Task: estimate the B3LYP-D3(BJ) energies with OrbMol vibrations in transition-state theory result for the GeH2[N(CH3)2]2 precursor at 120 °C.
Answer: log10 of the selectivity for oxide 8.22

Task: estimate the B3LYP-D3(BJ) energies with OrbMol vibrations in transition-state theory result for SiH3(NCC(F)(F)F), 200 °C.
Answer: log10 of the selectivity for oxide 4.09

Q: What does B3LYP-D3(BJ) saddle energies with OrbMol vibrations in transition-state theory give for (CH3)2BSCH3 (T = 200 °C)?
A: The log10 of the selectivity for oxide is 0.47.

Task: estimate the B3LYP-D3(BJ) energies with OrbMol vibrations in transition-state theory result for GeH3(NCCCC) in a process run at 150 °C.
Answer: log10 of the selectivity for oxide 9.32

Q: What does B3LYP-D3(BJ) energies with OrbMol vibrations in transition-state theory give for GeCl3N(CC(F)(F)F)₂ at 100 °C?
A: The log10 of the selectivity for oxide is -5.83.

Task: estimate the B3LYP-D3(BJ) saddle energies with OrbMol vibrations in transition-state theory result for dimethylamidogermanium(IV) trichloride at a temperature of 450 °C.
Answer: log10 of the selectivity for oxide 0.17

Q: What does B3LYP-D3(BJ) saddle energies with OrbMol vibrations in transition-state theory give for BCl3, 120 °C?
A: The log10 of the selectivity for oxide is -4.71.

Q: What does B3LYP-D3(BJ) energies with OrbMol vibrations in transition-state theory give for methyl(trifluoromethyl)boron chloride (100 °C)?
A: The log10 of the selectivity for oxide is -4.56.